Calculated properties

[r2SCAN+rVV10] orthorhombic RaErAuTe3 (Cmcm): mass per unit volume = 8.36 g/cm³, formation energy with respect to competing phases = -10 meV atom⁻¹
[r2SCAN meta-GGA] monoclinic Mg7Pd2Ga2 (C2/m), (010)-oriented surface: E_vac − EF = 3.37 eV
[r2SCAN meta-GGA] hexagonal Zr2GeN (P6_3/mmc), (10-10)-oriented surface: E_vac − EF = 3.34 eV
[r2SCAN meta-GGA] EuMg2As2 (P-3m1), (10-12) surface: specific surface energy = 0.80 J/m²
[the study of adsorption in HSE06 (starting from r2SCAN's structures)] monoclinic Ta6W3Re (P2_1/m), (10-2)-oriented surface: HSE06 adsorption energy of O = -2.505 eV
[r2SCANh] wurtzite-stannite copper cadmium germanium sulfide, v_S^0 defect, under sulfur-rich conditions: formation enthalpy = 2.17 eV
[r2SCAN+rVV10] orthorhombic rubidium tribromoplumbate (RbPbBr3) (Pnma), (101)-oriented surface: valence band maximum below the vacuum level = 6.50 eV
[r2SCAN, against HSE06's band edges] α-PbO2-type tin(IV) oxide (Pbcn), Ru_Sn defect: defect donor level below the conduction band edge = 0.62 eV, deepest defect transition level, from the nearer of the VBM and CBM = 0.93 eV
[r2SCAN+rVV10] β-tin Ge (I41/amd), (100) surface: E_vac − EF = 4.34 eV [lab value: Ge (Fd-3m): work function = 4.62 eV (photoelectric threshold)]
[r2SCAN meta-GGA] orthorhombic Nd3Ag4Sn4 (Immm), (121)-oriented surface: E_vac − EF = 4.01 eV
[r2SCAN meta-GGA] tetragonal Co4Al (I4/m): ΔEf = -0.12 eV per atom
[r2SCAN meta-GGA] MgTi2O2(PO4)2 (P21/c): B0 = 113 GPa
[HSE06 hybrid DFT] monoclinic RbCr3O8 (C2/m): calculated direct gap Eg^dir = 3.39 eV, mass per unit volume = 3.16 g/cm³, formation energy with respect to competing phases = 2 meV atom⁻¹
[r2SCAN meta-GGA] tetragonal Cu2AlBS4 (I-4) (remark: no self-trapped carrier was found): hole self-trapping energy = 0.00 eV
[DFT (PBEsol)] orthorhombic BaMg4Ge2 (Cmmm): net magnetization = 0.00 μB/atom
[r2SCAN meta-GGA] tetragonal Ru3Si (P4/mmm), (001)-oriented surface: specific surface energy = 2.52 J/m²